First-principles data

## monoclinic HfO2 [P21/c], N_O
HSE results
metastable transition level ε(+1/0) measured from the VBM: 1.75 eV
metastable transition level ε(+1/0) measured down from the CBM: 3.94 eV
metastable transition level ε(0/-1) measured from the VBM: 1.58 eV
metastable transition level ε(0/-1) measured down from the CBM: 4.11 eV